Ag4O4PbSr [C2], -1.5% (010) biaxial strain by DFT-PBE -> average volume per atom 19.0 Å³ per atom
Bi2Ca4O [I4/mmm], +1.5% [001] uniaxial strain by PBE+D3(BJ) -> average volume per atom 26.5 Å³ per atom